Simulation summary

| Formula | Symmetry | Case | Method | Remark | Result |
|---|---|---|---|---|---|
| amorphous multicomponent oxide with In, Ga and Zn cations in a mole ratio of 2:1:3 | - | random O atom, no defects introduced | LAK with a full core hole on r2SCAN geometries | such values missed their lab check; a learned potential made the glass | 56-site mean of the normalised first moment M_1/M_0 of the O K-edge XAS (528–548 eV integration window, 1 eV broadening, calibrated against the measured ZnO peak) 538.42 eV; spectral centre of mass of the O K-edge absorption (528 to 548 eV, 1 eV smearing, calibrated using the measured peak of ZnO, minimum among 56 sites) 537.79 eV; O K-edge XANES centroid energy (max. of 56 sites, range 528–548 eV, broadening 1 eV, calibrated to the expt. ZnO peak) 539.09 eV; site-to-site variation (1σ) in the O K-edge XAS centroid energy across 56 sites 0.28 eV; O K-edge XAS centroid (528–548 eV, 1 eV broadening, calibrated to the measured ZnO peak), averaged over the 3 sites bonded to 1 Ga and 2 Zn 538.62 eV; O K-edge XAS centroid (528–548 eV, 1 eV broadening, calibrated to the measured ZnO peak), averaged over the 3 sites bonded to 1 Ga and 3 Zn 538.38 eV |
| Mo(110)/wz-Al₀.₆₇Sc₀.₃₃N(0001)/Mo(110) heterostructure under short-circuit conditions | - | 8 cation planes thick, ordered alloy with zigzag chains of the rarer cation, bcc Mo strained to fit the film, abrupt single-domain model, with Hf in place of all the outermost cations at its top interface, polarized toward the top interface, at the interface that the polarization points away from | r2SCAN+rVV10 | not checked against measurements | N_contacts/A for Sc(film)–Mo(electrode) 15.7 per nm²; shortest distance from a film scandium atom to an electrode molybdenum atom 2.74 Å; average Sc(film)–Mo(electrode) contact distance 3.28 Å |
| vitreous GeSe | - | reaction Ge-Ge + HCl → Ge-Cl + H-Ge of one molecule with one Ge-Ge bond, for a typical Ge–Ge bond of 2.47 Å, with 2 Se and 2 Ge neighbors on the attacked atom and 2 Se and 2 Ge on the leaving atom, whose other bonds make angles of 91°, 102° and 151° with this bond | PBE0-D3(BJ) on r2SCAN+rVV10 geometries | barely checked against measurements; a learned potential made the glass; probably about 0.2 eV too low, to judge by coupled cluster on molecules; the highest of 2 saddles; a higher saddle may lie on the way | transition-state energy relative to the gas-phase molecule and pristine glass 1.68 eV; barrier height from the molecule's lowest-energy configuration adjacent to the bond 2.08 eV |
| the reaction Ru(CH2CHCH2)2(cod)* → Ru(CH2CHCH2)(CH2CHCH)(cod)* + H* on Ru(0001) precovered with 10.1 H per nm² | - | 1.59 nm² cell, cod: 1,5-cyclooctadiene | RPBE//rev-vdW-DF2 | the search may have missed a lower arrangement of the layer; the barrier may be too low, as DFT didn't follow the whole path; the reactant is unbound in this method, so this means little | activation barrier relative to the adsorbed reactant 0.76 eV |
| an O vacancy holding one H in amorphous In-Ga-Mg oxide (In:Ga:Mg = 1:1:1) | - | - | HISS | a learned potential made the glass; not checked against measurements; leaves out levels buried in the valence band; some of its traps are shallow in r2SCAN, and may ionise in a larger cell | site-to-site spread (SD) of the occupied defect Kohn-Sham eigenvalue, charge state -1 0.34 eV |
| free-standing (100) slab of polar orthorhombic (Pca21) HfO₂ with 6 cation layers | - | polar along c, each face carrying 3 H₂O per 25 Å² surface cell | LDA on r2SCAN+rVV10 geometries | the same calculation in r2SCAN+rVV10 missed its lab check; the bare film is only metastable | reaction energy per H₂O taken up by the bare film (negative if exothermic) -1.582 eV |
| bare In₀.₅Ga₀.₅As(110) surface | - | surface Ga atom (bonded to 3 As, and to O of the adsorbate; 0.6 Å below the adsorbate-free surface's top heavy atom) beside intact adsorbed HCOOH, surface coverage 0.69 nm⁻² | r2SCAN on r2SCAN+rVV10 geometries | the alloy is an ordered stand-in | Bader charge on Ga in the ground state 0.86 e; Bader charge on Ga in the core-hole state, including the charge of the hole 0.82 e |
| interstitial C near the interface of Al2O3 on 4H-SiC(0001) | - | 1.7 Å into the amorphous Al2O3 from interface 2, the C face, (000-1), of 4H-SiC against Al2O3, bonded to 1 Al + 2 O at charge 0, bonded to 2 Al + 1 O at charge -4 | HSE06 | one site in one model; includes a wider rearrangement of the stack; involves a charge that breaks a bond of the interface's own; the defect moves or rebonds away from this site; not converged with the cell's size; this method missed its lab check | effective correlation energy U_eff at charge state -3 -1.17 eV |
| a shorted capacitor of tetragonal (P4mm) PbZr0.5Ti0.5O3 (001) between Rh-ended RhAl(001) electrodes | - | 16 cation planes thick, ending in (Zr,Ti)O2 below and PbO above, ordered alloy, CsCl-type RhAl strained to fit the film, abrupt single-domain model, polarized toward the top interface, planes counted from the interface that the polarization points away from | r2SCAN+rVV10 | not checked against measurements; the electrode is strained by up to 5.2% | DOS(E_F) of cation plane 13 0.00084 per eV per cation; DOS(E_F) of cation plane 14 0.0063 per eV per cation; DOS(E_F) of cation plane 15 0.021 per eV per cation; DOS(E_F) of cation plane 16 0.25 per eV per cation |
| one N2 molecule on free-standing monolayer 1H-MoS2 with a vacancy of one Mo and three of its S neighbours (cut from the upper face) | - | chemisorbed | r2SCAN+rVV10 | the defect has reconstructed, with an atom moved to another site; one such state, which may not be the lowest | displacement of the most displaced sheet atom 0.28 Å; M_tot (spin) 0.00 Bohr magnetons |
| α-quartz SiO2 | P3221 | Ir on Si's site, charge -1, spin 1, about C2 symmetry, nucleus: Ir with 4 O at 1.94 to 1.95 Å, part of the defect and with the most spin | PBEsol on HSE06 geometries | transition-metal guests' couplings missed their lab check; the orbital term is left out, and may be large; the isotropic part lacks core polarization | anisotropic ¹⁹³Ir hyperfine constant b (A∥ = a + 2b) 7.00 MHz |
| Sr adatom on a free-standing 1T-TiS₂ monolayer with a nearest-neighbour S divacancy across the layer, one vacancy in the top and one in the bottom face | - | - | r2SCAN+rVV10 | not checked against measurements; the empty opening is metastable | E_b for penetration through the sheet, from the landing site 1.95 eV |
| corundum (Al₂O₃) | - | Sc(Al), spin magnetic moments of 0 and 1 μB in charge states 0 and -1, respectively | HISS | the carrier changes its orbital on the way; such barriers missed their lab check, and real ones can be far lower | Marcus electron-capture barrier, q = 0 0.00 eV |
| the gas-phase reaction AlMeCl2 → AlMeCl + Cl | - | - | a collision-limit estimate on r2SCAN-D4//PBE0-D3(BJ) | not checked against measurements | maximum possible log10 k∞ at 200 °C, k∞ in s⁻¹ -37.3; maximum possible log10 k∞ at 300 °C, k∞ in s⁻¹ -27.9; maximum possible log10 k∞ at 400 °C, k∞ in s⁻¹ -21.3 |
| A-La₂O₃ | - | Al(La)-N(O) pair, charge 0, spin 1/2, on the O site with 6 La at a mean 2.73 Å, about Cs symmetry, nucleus: O with 4 La at 2.34 to 2.41 Å, 3.0 Å from the atom with the most spin, mean of 2 alike | r2SCAN on HSE06 geometries | this charge is never the stable one | ¹⁷O nuclear quadrupole coupling e²Qq/h 0.29 MHz; spin density integrated over the atom's Voronoi cell 0.005 electrons |
| orthorhombic (oIII, Pca2_1) HfO₂ with 3.12% of its oxygen sites left vacant without charge compensation | - | (111) film, +2% biaxial strain, Hf₃₂O₆₂ supercell, uniform switching with O crossing the cation planes via Pbcm | LDA | not checked against measurements | polarisation switching barrier 164.8 meV per formula unit; energy of the switched state relative to the initial state, with the dopant sites unchanged 0.0 meV per formula unit; P_sp (half the switching charge along c) 68.8 μC/cm² |